Within r²SCAN+rVV10 with HSE06 band edges, the point defect Se_Zn in ordered Mg0.8Zn0.2Se (space group R3m) (in the growth that favours it most) is found to have a formation energy in the +2 charge state with the Fermi level at the valence band maximum of 0.31 eV, a formation energy in the +1 charge state with the Fermi level at the valence band maximum of 0.62 eV, a formation energy in the 0 charge state with the Fermi level at the valence band maximum of 1.46 eV, a formation energy in the -1 charge state with the Fermi level at the valence band maximum of 3.58 eV and a formation energy in the -2 charge state with the Fermi level at the valence band maximum of 6.03 eV.
Within r2SCAN meta-GGA, Ca6Zn16N (space group Im-3m) is found to have a nearest-neighbour Ca–N distance of 2.39 Å and a dNN(Zn–Zn) of 2.61 Å.
The (100) face of Ca2CuFeO3S (space group P4/nmm) (terminated by Ca2CuFeO3S over Ca2CuFeO3S) was studied in r2SCAN meta-GGA, where its computed band gap at the surface equals 0.50 eV.
The point defect S_Zn in spinel zinc indium sulfide (in the growth that favours it most) was studied in r²SCAN with HSE06 band edges (remark: further charges may be stable), where its formation energy for EF in the middle of the band gap equals 1.65 eV.
Sc on Mg's site in antifluorite Mg2Ge (space group Fm-3m) (in the growth that favours it most) was studied in r²SCAN with HSE06 band edges, where its formation energy for EF in the middle of the band gap equals 0.28 eV.
Within r²SCAN with HSE06 band edges, Se on P's site in Ag3Sn2Ge3P6 (space group I-43m) (remark: further charges may be stable) is found to have a (+1/−1) charge transition level above the VBM of 0.44 eV and a (+1/−1) charge transition level below the CBM of 0.06 eV.
Within r²SCAN+rVV10, the (10-1) face of C13H11CdCl2NO5 (space group P2_1) (terminated by H over H (out of HCl), CN, H (out of C2H), C2H2 (out of C2H3), 3 C, H, H (out of C2H3), 2 C (out of C2H), Cl (out of HCl) and Cl) is found to have a displacement of surface hydrogen atoms away from the middle of the slab of -0.67 Å.
The (0001) face of Ta5N6 (space group P6_3/mcm) (terminated by half a layer of Ta over 3 N) was studied in r2SCAN meta-GGA, where its displacement of surface tantalum atoms away from the middle of the slab equals -0.37 Å.
The (101) face of GdMoO4 (space group I4_1/amd) (terminated by Gd over 2 O, from the bulk band edges) was studied in r²SCAN+U, where its conduction band minimum below the vacuum level equals 2.22 eV.
The point defect Va_Hg in ordered Hg0.5Cd0.5O (space group C2/m) (in equilibrium with the phases into which the crystal would decompose) was studied in r²SCAN with HSE06 band edges (remark: The perfect crystal gains by a distortion that a defect or a carrier set off in another calculation, so it is probably unstable at 0 K, and these numbers are for the undistorted form), where its formation energy for EF in the middle of the band gap equals 2.04 eV.
Interstitial F next to interstitial H in InGaZnO4 (space group P2/m) (an ordered alloy) was studied in HSE06 hybrid DFT (remark: F_i–H_i(+2) is lower with its parts further apart; the host may rearrange around F_i–H_i(+2)), where its (+2/+1) charge transition level above the VBM equals 0.04 eV and its (+2/+1) charge transition level below the CBM equals 2.94 eV.
The point defect F_Te in Al2Te5 (space group C2/m) (site 4i at 0.41 0 0.12) was studied in r²SCAN+rVV10 with HSE06 band edges (remark: further charges may be stable), where its number of unpaired electrons (q = +1) equals 0.00, its number of unpaired electrons (q = -1) equals 0.00, its number of unpaired electrons (q = -2) equals 1 and its number of unpaired electrons (q = -3) equals 0.00.
The (111) surface of rock-salt YSb (space group Fm-3m) (ending in half a plane of Sb over Y) was studied in r²SCAN+rVV10, where its half the trace of the surface stress tensor (tensile positive) equals -0.2 N/m.
Y on Al's site next to a vacancy of N in wurtzite AlN (space group P63mc) was studied in HSE06 hybrid DFT, where its total magnetic moment in charge state +3 equals 0 μ_B, its total magnetic moment in charge state +2 equals 1 μ_B, its total magnetic moment in charge state +1 equals 0 μ_B, its total magnetic moment in charge state 0 equals 1 μ_B and its total magnetic moment in charge state -2 equals 1 μ_B.
The point defect Ba_K in K2GeAs2 (space group Ibam) (in the growth that favours it most) was studied in r²SCAN+rVV10 with HSE06 band edges, where its formation energy for EF in the middle of the band gap equals 0.59 eV.
Within r²SCAN with HSE06 band edges, the point defect Er_Zr in ordered Hf0.875Zr0.125O2 (space group P1) (in the growth that favours it most) is found to have a formation energy for EF in the middle of the band gap of -0.52 eV.
Within r²SCAN+rVV10 with HSE06 band edges, interstitial Se in Cd4TeSe3 (space group P-43m) (in the growth that favours it most) is found to have a formation energy in the +3 charge state with the Fermi level at the valence band maximum of 2.23 eV, a formation energy in the +2 charge state with the Fermi level at the valence band maximum of 1.37 eV, a formation energy in the +1 charge state with the Fermi level at the valence band maximum of 1.45 eV, a formation energy in the 0 charge state with the Fermi level at the valence band maximum of 1.65 eV and a formation energy in the -1 charge state with the Fermi level at the valence band maximum of 3.90 eV.
Within HSE06 hybrid DFT, the (010) face of LaCuMgFeO6 (space group Pc) (terminated by O over O and La, from the bulk band edges) is found to have a conduction band minimum below the vacuum level of 5.33 eV.
The (110) face of LaAu (space group Cmcm) (terminated by Au over La) was studied in r2SCAN meta-GGA, where its γ_surf equals 0.97 J m⁻².
Within r²SCAN+rVV10, the (20-1) face of Cu2InGaTe2Se2 (space group C2) (terminated by Te over CuGa and, on the other side, terminated by CuInSe2 over Te) is found to have a mean surface excess energy per unit area of 0.47 J m⁻² and an average of the principal surface stresses (mean of both faces, tension positive) of 0.3 N/m.
Within r²SCAN with HSE06 band edges, interstitial Dy in Dy2O3 (space group P-3m1) (remark: 4f levels left out) is found to have a (0/−1) charge transition level above the VBM of 5.48 eV and a (0/−1) charge transition level below the CBM of 0.27 eV.
The (130) face of BaGdAuSe3 (space group Cmcm) (terminated by Au over BaSe, from the bulk band edges) was studied in HSE06 hybrid DFT, where its ionisation energy equals 4.45 eV.
Within HSE06 hybrid DFT, the point defect N_S in CdInPS (space group R3m) is found to have a (0/−1) charge transition level above the VBM of 0.06 eV and a (0/−1) charge transition level below the CBM of 1.52 eV.
A nearest-neighbor Al_Si–Va_N pair in β-silicon nitride was studied in HSE06 hybrid DFT (remark: at or just beyond a band edge in HSE06), where its (−2/−3) charge transition level above the VBM equals 6.14 eV and its (−2/−3) charge transition level below the CBM equals -0.37 eV.
A configurationally random alloy of Rh0.25Ge0.75Se (space group Pnma) was studied in r²SCAN+rVV10 (remark: The cell didn't keep the structure that is given, since its atoms moved up to 2.2 Å from their sites, so its values are those of a distorted form), where its avg. bond distance d(Ge–Ge) equals 3.07 Å, its avg. interatomic distance for bonded Ge–Rh pairs equals 2.47 Å, its avg. interatomic distance for bonded Ge–Se pairs equals 2.75 Å, its avg. bond distance d(Rh–Rh) equals 2.87 Å and its avg. interatomic distance for bonded Rh–Se pairs equals 2.57 Å.
Within r²SCAN on a learned potential's paths, B vacancy hopping in Cr2B3 (space group Cmcm) (path: the easiest) is found to have a migration energy ΔEm of 0.81 eV.
Ti on Hf's site next to Zr on Hf's site in monoclinic HfO2 (space group P21/c) was studied in r2SCAN meta-GGA, where its binding energy Eb for Ti_Hf^{×} + Zr_Hf^{×} ⇌ (Ti_Hf-Zr_Hf)^{×} (> 0 is attractive) equals 0.01 eV, its binding energy Eb for Ti_Hf′ + Zr_Hf^{×} ⇌ (Ti_Hf-Zr_Hf)′ (> 0 is attractive) equals 0.03 eV and its binding energy Eb for Ti_Hf′′ + Zr_Hf^{×} ⇌ (Ti_Hf-Zr_Hf)′′ (> 0 is attractive) equals 0.07 eV.
Within r²SCAN with HSE06 band edges, the point defect Cl_F in ZnPdF6 (space group R-3) (in the growth that favours it most) is found to have a formation energy for EF in the middle of the band gap of 1.69 eV.
Within HSE06 hybrid DFT, the (11-23) face of YAB (YAB) (space group R32) (terminated by O over half a layer of O, Y (out of YO), half a layer of B, half a layer of O, half a layer of O, AlBO (out of Al2BO), O (out of 3 O) and O, from the bulk band edges) is found to have a conduction band minimum below the vacuum level of 1.00 eV.
The point defect Si_Ga in AgGa3As2Se2 (space group P-4m2) (site 1d at 0 0 0.5, in the growth that favours it most) was studied in r²SCAN with HSE06 band edges, where its formation energy in the +1 charge state with the Fermi level at the valence band maximum equals -0.14 eV and its formation energy in the 0 charge state with the Fermi level at the valence band maximum equals 0.79 eV.
Within r2SCAN meta-GGA, a configurationally random alloy of SrCu0.767Ag0.233SF (space group P4/nmm) is found to have a formation energy of -2.29 eV atom⁻¹.
A configurationally random alloy of YP0.25V0.75O4 (space group I4_1/amd) was studied in r2SCAN meta-GGA, where its atomic volume equals 13.0 Å^3/atom.